When an In atom (neighbours O at 2.07, 2.11 and 2.17 Å; nearest metal Zn at 2.95 Å; 1.64 Å from the defect) with the most spin in its sphere at an O vacancy (charge +1; the missing O was bonded to 1 In, 1 Ga and 2 Zn; nearest metals In at 1.6 Å, Zn at 2.3 Å, Zn at 2.5 Å, Ga at 2.7 Å and Zn at 3.5 Å) in amorphous In-Ga-Zn-O (In:Ga:Zn = 1:1:2) is calculated with LAK on r²SCAN geometries (remark: not checked against measurements; a learned potential made the glass; the isotropic part lacks core polarization; this form is never the stable one in HSE06), the ¹¹⁵In Fermi contact hyperfine coupling is 5407 MHz, the smallest-magnitude principal value of the ¹¹⁵In hyperfine tensor is 5290 MHz, the second-strongest principal hyperfine coupling to the indium-115 nucleus is 5293 MHz and the largest-magnitude principal value of the ¹¹⁵In hyperfine tensor is 5638 MHz.

We ran RPBE on Rh self-diffusion along the coincidence interface of Rh(111) with O-terminated α-quartz SiO2(0001) (13:4 supercell match, relative rotation 13.9°, with the strain (-1.5% and -1.5%) applied to SiO2) (remark: the same calculation in r2SCAN missed its lab check; an idealized interface; metastable, as the host can rebuild around the defect) and found that its change in diffusion activation energy from bulk to boundary (direction of lowest activation energy) is -1.70 eV.

When a suspended (110)-oriented film, 0.99 nm in thickness, of tetragonal CuAl2 (I4/mcm, no. 140) (9-atomic-layer slab with two Al-terminated surfaces, each cleaved 1.35 Å above the underlying Al layer, top side carrying an ordered F adlayer of 4.9 × 10¹⁴ atoms/cm²) is calculated with RPBE on rescaled r²SCAN geometries, the DOS(E_F) normalised by the number of atoms in the conductor is 0.381 states/(eV atom).

We ran r²SCAN+rVV10//rev-vdW-DF2 on Mo(PhEt) adsorbed on Mo(111) (PhEt: ethylbenzene) (remark: the same calculation in rev-vdW-DF2 missed its lab check) and found that its E_f [reference phases: Mo(s), CH4(g), H2(g)] is 5.88 eV.

When an O atom (bonded to 1 In and 2 Ga; 3.79 Å from the defect) at interstitial H (charge -1; as a hydroxyl; nearest metals Ga at 2.4 Å, Zn at 2.5 Å, In at 3.1 Å, Ga at 3.4 Å and Zn at 3.6 Å) in underdense amorphous InGaZnO4 of density 5.53 g/cm³ is calculated with r2SCAN (remark: such values missed their lab check; a learned potential made the glass; metals trap two of the electrons, and in HSE06 such forms are almost never as stable as charge +1; includes a lasting rearrangement of the glass), the ¹⁷O QCC (C_Q) is 5.25 MHz and the quadrupole asymmetry parameter η is 0.76.

When a surface Al atom (bonded to 2 F and O, and to F of the adsorbate; 0.2 Å below the adsorbate-free surface's top heavy atom) beside intact adsorbed BF3 on non-crystalline Al2O3 carrying 7.2 fluorine atoms per nm² of surface (coverage 0.90 × 10¹⁴ cm⁻²) is calculated with r²SCAN on r²SCAN+rVV10 geometries (remark: one small patch, and a learned potential made the glass; the surface is metastable, as it has a lower form; a bond of the surface opens), the ground-state QTAIM charge of Al is 2.51 e and the QTAIM charge of Al in the presence of the core hole, including the hole's charge is 3.05 e.

When gaseous Se(NH2)(NEtMe) (name: amido(ethylmethylamido)selenium) is calculated with binary-encounter-Bethe (BEB) theory on Hartree-Fock orbitals with an ωB97M-V threshold (remark: not checked against measurements), the total ionisation cross section σ_ion for 70 eV electrons is 16.9 Å², the total ionisation cross section σ_ion for 100 eV electrons is 16.4 Å², the total ionisation cross section σ_ion for 200 eV electrons is 12.9 Å², the total ionisation cross section σ_ion for 500 eV electrons is 7.49 Å² and the total ionisation cross section σ_ion for 1000 eV electrons is 4.53 Å².

We ran r²SCAN+rVV10 on Hf(NEt2)4 adsorbed on amorphous SiO2 with 2.1 OSiMe3 and 2.1 OH per nm² (not dissociated, surface concentration 0.69E14 cm-2) (remark: one small patch, and a learned potential made the glass; the surface is metastable, as it has a lower form) and found that its substrate deformation energy E_def,sub is 0.07 eV, its deformation energy of the adsorbate is 0.03 eV, its interaction energy between the distorted adsorbate and distorted surface is -1.04 eV and its non-local dispersion part of the adsorption energy is -0.84 eV.

When an O atom (bonded to 1 In and 2 Ga; 2.24 Å from the defect) at interstitial H (charge -1; as a hydroxyl; nearest metals Ga at 2.5 Å, Zn at 2.7 Å, In at 2.8 Å, Ga at 3.4 Å and Zn at 3.6 Å) in amorphous In-Ga-Zn-O (In:Ga:Zn = 1:1:4) is calculated with r2SCAN (remark: such values missed their lab check; a learned potential made the glass; metals trap two of the electrons, and in HSE06 such forms are almost never as stable as charge +1; includes a lasting rearrangement of the glass), the ¹⁷O QCC (C_Q) is 4.19 MHz and the quadrupole asymmetry parameter η is 0.68.

We ran r²SCAN+rVV10 on HfF4 on clean Ta-terminated θ-TaN(0001) (not dissociated, surface concentration 1.12E14 cm-2) (remark: the surface is metastable, as it has a lower form; at best metastable, as a reacted form is lower in r2SCAN+rVV10) and found that its substrate deformation energy E_def,sub is 0.72 eV, its deformation energy of the adsorbate is 3.46 eV, its interaction energy between the distorted adsorbate and distorted surface is -6.39 eV, its non-local dispersion part of the adsorption energy is -0.46 eV, its ΔZPVE upon adsorption is 0.02 eV and its highest harmonic ν̃ of the adsorbate is 635 cm-1.

We ran r²SCAN+rVV10 on the tetragonal (P42/nmc) phase of Hf0.75Zr0.25O2 doped with La on 6.25% of cation sites, with 1.56% of the O sites vacant for charge compensation (σ = 0, single SQS configuration, Hf23Zr7La2O63) (remark: the tetragonal cell is distorted, and is tetragonal only on average; the atoms moved further after the cell was relaxed, which leaves some stress) and found that its average Bader charge of La is 2.15 e, its average Bader charge of Hf is 2.73 e, its average Bader charge of Zr is 2.70 e and its average Bader charge of O is -1.36 e.

We ran RPBE//rev-vdW-DF2 on loss of one H atom from adsorbed PH3 to the surface, forming PH2* and H*, on Si-terminated NiSi2(111) (remark: not checked against measurements) and found that its reaction energy with each species adsorbed separately is -0.65 eV.

When Nb(CH3)3 adsorbed on the Si-terminated NbSi2(10-12) surface is calculated with rev-vdW-DF2 (remark: this method missed its lab check; the surface itself rearranges), the E_f [reference phases: Nb(s), CH4(g), H2(g)] is 1.38 eV.

We ran DD-r²SCAN on substitutional Au in Si (M_tot = 2 μ_B at q = +1, M_tot = 1 μ_B at q = 0) (remark: the spin is unsure; the carrier changes its orbital on the way; from an extrapolated curve; such barriers missed their lab check, and real ones can be far lower) and found that its classical h⁺ capture barrier (CCD curve crossing, q_initial = 0) is 0.04 eV.

We ran LDA on Ce-alloyed polar Pca2₁ HfO2 with Ce on 6.25% of cation sites ((001) film, ε_xx = ε_yy = 0%, single SQS cell (Hf30Ce2O64)) (remark: not checked against measurements) and found that its unit-cell edge length a is 5.200 Å, its lattice parameter b is 5.006 Å and its cell length c is 5.027 Å.

When o-ZrO2 (Pca2₁, polar) with 3.12% of O sites vacant and uncompensated (epitaxial (111) film, -2% in-plane biaxial strain, Zr32O62 supercell, single domain, 1 = long axis, 3 = direction of P with fluorite as reference) is calculated with r2SCAN (remark: not checked against measurements), the piezoelectric tensor element e33 is -2.36 C m⁻², the piezoelectric tensor element e31 is -1.30 C m⁻², the piezoelectric tensor element e32 is -1.97 C m⁻², the piezoelectric tensor element e15 is -0.15 C m⁻² and the piezoelectric tensor element e24 is 0.76 C m⁻².